Computed values

the reaction ZnBr* → Zn* + Br* on Mo(110) by rev-vdW-DF2 -> Zn-Br bond length in the transition state (breaking bond) 2.83 Å, absolute value of the transition-state imaginary frequency, frozen slab 51 cm⁻¹, net adsorbate charge at the transition state from Bader analysis -0.45 e, ZPVE correction to the forward barrier height -0.01 eV